Simulation summary

clean α-Al2O3(1-102) / HSE06 ΔSCF on r2SCAN+rVV10 geometries (remark: its calibration, in a metal, may not carry over) / core-level Al 2p3/2 binding energy (interior line, about 4 Å deep, from the vacuum level, calibrated to one measured line): 79.05 eV